{"formula": "ordered W0.5Mo0.5Si2", "sg": "C2/m", "xc": "DFT-PBEsol", "density of states within about 0.4 eV of the Fermi energy [states/eV per atom]": 0.122}
{"formula": "Au-Be compound AuBe", "sg": "P213", "xc": "DFT-r2SCAN", "remark": "doubtful", "density of states within about 0.4 eV of the Fermi energy [states/eV per atom]": 0.206}
{"formula": "Mo-Ru compound MoRu", "sg": "P-6m2", "case": "Mo_Ru[0] defect, biaxially strained by +1.2% in the (0001) plane, cell of 36 atoms", "xc": "DFT-PBEsol", "density of states within about 0.4 eV of the Fermi energy [states/eV per atom]": 1.007}
{"formula": "vanadium iron cobalt silicide VFeCoSi", "sg": "F-43m", "case": "Co_V[0] defect, supercell of 32 atoms", "xc": "PW91", "density of states within about 0.4 eV of the Fermi energy [states/eV per atom]": 0.687, "spin polarization P close to the Fermi level [%]": 39.83, "total magnetization of the cell [μB]": 15.9, "largest atomic spin magnetic moment [μB]": 1.295}
{"formula": "BiGa2Sb", "sg": "R3m", "case": "Te_Bi defect, x_Te = 25%", "xc": "DFT-r2SCAN", "density of states within about 0.4 eV of the Fermi energy [states/eV per atom]": 0.182}
{"formula": "chromium silicide Cr3Si", "sg": "Pm-3n", "xc": "LAK", "density of states within about 0.4 eV of the Fermi energy [states/eV per atom]": 0.630}
{"formula": "ordered Hf0.25Zr0.25Ti0.5N", "sg": "I-4m2", "case": "V_N[0] defect (next to 2 Hf, 3 Ti and 1 Zr), supercell of 32 atoms", "xc": "DFT-PBEsol", "density of states within about 0.4 eV of the Fermi energy [states/eV per atom]": 0.416}
{"formula": "BC8 Ge", "xc": "revTPSS", "density of states within about 0.4 eV of the Fermi energy [states/eV per atom]": 0.213}
{"formula": "titanium platinum nickel silicide Ti2PtNiSi2", "sg": "P21/m", "xc": "WC", "density of states within about 0.4 eV of the Fermi energy [states/eV per atom]": 0.509}
{"formula": "A15 Nb3Sn", "case": "Bi_Sn defect, 1-in-8 replacement", "xc": "WC", "remark": "doubtful", "density of states within about 0.4 eV of the Fermi energy [states/eV per atom]": 1.001}
{"formula": "Ce", "sg": "Fm-3m", "xc": "PW91", "density of states within about 0.4 eV of the Fermi energy [states/eV per atom]": 2.653}
{"formula": "MoRe3S4Te4", "sg": "R3m", "xc": "DFT-PBE", "remark": "doubtful", "density of states within about 0.4 eV of the Fermi energy [states/eV per atom]": 0.258}
{"formula": "lithium nickel oxide LiNiO2", "sg": "I41/amd", "xc": "DFT-r2SCAN", "density of states within about 0.4 eV of the Fermi energy [states/eV per atom]": 0.277}
{"formula": "C2SiTa", "sg": "P63mc", "case": "N_C defect (next to 3 Si and 1 Ta), x_N = 6.25%", "xc": "DFT-PBEsol", "density of states within about 0.4 eV of the Fermi energy [states/eV per atom]": 0.393}
{"formula": "cobalt iron oxide CoFe2O4", "sg": "Fd-3m", "xc": "DFT-PBEsol", "remark": "doubtful", "density of states within about 0.4 eV of the Fermi energy [states/eV per atom]": 0.809, "spin polarization P close to the Fermi level [%]": -91.66}
{"formula": "Zr4C3N", "sg": "R-3m", "xc": "DFT-PBE", "density of states within about 0.4 eV of the Fermi energy [states/eV per atom]": 0.171}
{"formula": "tantalum vanadium nitride TaV5N6", "sg": "P-62m", "xc": "DFT-r2SCAN", "density of states within about 0.4 eV of the Fermi energy [states/eV per atom]": 0.305}
{"formula": "ordered Sn0.25Si1.25Ge0.5C", "sg": "Pm", "xc": "DFT-PBE", "density of states within about 0.4 eV of the Fermi energy [states/eV per atom]": 0.203, "E_mix (ref. SnSi5Ge6 and SnSi5C6, both Pm) [meV per atom]": 367.4}
{"formula": "hR6-CaSi2", "case": "Si_i[0] defect, supercell of 24 atoms", "xc": "revTPSS", "density of states within about 0.4 eV of the Fermi energy [states/eV per atom]": 0.244}
{"formula": "cadmium lead oxide Cd2PbO4", "sg": "I4/mmm", "xc": "DFT-PBEsol", "density of states within about 0.4 eV of the Fermi energy [states/eV per atom]": 0.091}
{"formula": "HfPtSe2Te2", "case": "sheet", "xc": "DFT-r2SCAN", "density of states within about 0.4 eV of the Fermi energy [states/eV per atom]": 0.172}
{"formula": "Li-Pd-Tl compound LiPd2Tl", "sg": "I4/mmm", "case": "In_Tl defect, 1-in-8 replacement", "xc": "DFT-PBE", "density of states within about 0.4 eV of the Fermi energy [states/eV per atom]": 0.278}
{"formula": "Sr2CaReS6", "sg": "I4/m", "xc": "DFT-PBEsol", "remark": "doubtful: the average over energy may be far from the value at the Fermi level itself, and can even change the other way", "density of states within about 0.4 eV of the Fermi energy [states/eV per atom]": 0.548}
{"formula": "Ru-Rh-Pt compound Ru2RhPt", "sg": "P3m1", "case": "Co_Ru defect (next to 3 Pt and 9 Ru), x_Co = 6.25%", "xc": "DFT-PBE", "density of states within about 0.4 eV of the Fermi energy [states/eV per atom]": 1.245}
{"formula": "titanium cobalt nickel silicide Ti2CoNiSi2", "sg": "Pmn21", "xc": "DFT-PBEsol", "remark": "doubtful: the average over energy may be far from the value at the Fermi level itself, and can even change the other way", "density of states within about 0.4 eV of the Fermi energy [states/eV per atom]": 0.702}
{"formula": "Ru-Pt compound Ru5Pt", "sg": "P-6m2", "case": "V_Ru[0] defect (site 3 of 3), biaxially strained by +1.5% in the (0001) plane, cell of 24 atoms", "xc": "DFT-PBEsol", "density of states within about 0.4 eV of the Fermi energy [states/eV per atom]": 1.161}
{"formula": "TaSTe", "sg": "I-4m2", "case": "neutral Ta vacancy, 24-atom cell", "xc": "DFT (LDA)", "remark": "doubtful", "density of states within about 0.4 eV of the Fermi energy [states/eV per atom]": 0.466}
{"formula": "lithium iron cobalt oxide Li3FeCo2O6", "sg": "C2/m", "xc": "DFT-PBEsol", "density of states within about 0.4 eV of the Fermi energy [states/eV per atom]": 0.276, "spin polarization P close to the Fermi level [%]": -17.12, "largest atomic spin magnetic moment [μB]": 3.603}
{"formula": "ordered Rb0.5K0.5Ba3", "sg": "P-6m2", "xc": "DFT-r2SCAN", "density of states within about 0.4 eV of the Fermi energy [states/eV per atom]": 1.532}
{"formula": "zinc-blende BiGa", "case": "Ga_Bi[0] defect, supercell of 32 atoms", "xc": "PBE+D3", "remark": "doubtful", "density of states within about 0.4 eV of the Fermi energy [states/eV per atom]": 0.236}
{"formula": "cobalt nickel silicide CoNiSi2", "sg": "Pmn21", "case": "Ni_Si[0] defect (site 1 of 2), biaxially strained by -1.5% in the (100) plane (ordered-cell indices), supercell of 32 atoms", "xc": "DFT-PBEsol", "density of states within about 0.4 eV of the Fermi energy [states/eV per atom]": 0.503, "spin polarization P close to the Fermi level [%]": -8.70, "total magnetization of the cell [μB]": 1.265, "largest atomic spin magnetic moment [μB]": 0.492}
{"formula": "BaFe2PbO6", "sg": "P4/mmm", "case": "F substituting for O (6-fold site), 8.33% F", "xc": "DFT-PBEsol", "density of states within about 0.4 eV of the Fermi energy [states/eV per atom]": 0.291, "spin polarization P close to the Fermi level [%]": -26.88, "total magnetization of the cell [μB]": 13.97, "largest atomic spin magnetic moment [μB]": 2.909}